DFT results

| compound | space group | case | functional | remark | result |
|---|---|---|---|---|---|
| orthorhombic Zr<sub>2</sub>Ga<sub>3</sub> | Cmcm, no. 63 | - | r2SCAN meta-GGA | - | bulk modulus B<sub>0</sub> 118 GPa |
| orthorhombic LuZrSi<sub>2</sub> | Amm2, no. 38 | in the unit cell of YLuSi<sub>2</sub> | HSEsol | - | mean carrier speed at the Fermi energy 4.655 10⁵ m/s |
| monoclinic Mn<sub>4</sub>Hg<sub>2</sub>SeTe<sub>5</sub> | Cm, no. 8 | in the unit cell of Cd<sub>4</sub>Hg<sub>2</sub>SeTe<sub>5</sub> | DFT (PBEsol) | - | theoretical energy gap 0.0 eV |
| orthorhombic sulphur dioxide (SO<sub>2</sub>) | Aea2, no. 41 | at 1 GPa | PBEsol+D3(BJ) | - | theoretical minimum direct band gap 3.404 eV |
| tetragonal IrCoZn<sub>2</sub> | P4/mmm, no. 123 | - | MACE-MPA-0 (machine-learned potential) | doubtful: it relaxed to a cell whose proportions differ from the given one's by over 8% | bulk modulus B<sub>0</sub> 167 GPa |
| MnNi8Pt2Pd | Amm2 | - | MACE-MPA-0 (machine-learned potential) | - | bulk modulus B<sub>0</sub> 196 GPa |
| rhombohedral HfTiNi<sub>2</sub>Si<sub>2</sub> | R3m, no. 160 | - | DFT (PBEsol) | - | heat of formation -0.8 eV/atom |
| tetragonal WMo<sub>6</sub> | I4/mmm, no. 139 | - | EAM (force field) | without LO-TO splitting | highest-frequency Γ mode without LO–TO splitting 247 cm⁻¹ |